Computed values

When Y2ScPt2 (P4/mbm, no. 127) is calculated with r2SCAN, the plasma frequency ωp is 2.53 eV, the Fermi velocity vF (rms) is 3.23 ×10⁵ m/s, the ρ0λ product is 26.9 ×10⁻¹⁶ Ω m², the min. plasma freq. is 2.28 eV, the maximum Drude plasma frequency is 2.97 eV and the ρλ along the most favorable axis is 18.1 ×10⁻¹⁶ Ω m².
When CsBaErO3 (Cmcm, no. 63) is calculated with r2SCAN, the effective mass of electrons is 0.39 m0.
We ran r2SCAN on CaAgW2O8 (P-1, no. 2) and found that its average volume per atom is 13 Å3/atom.
When K3U2VTe6 (C2/m) is calculated with r²SCAN+rVV10, the heat of formation is -1.1 eV atom⁻¹.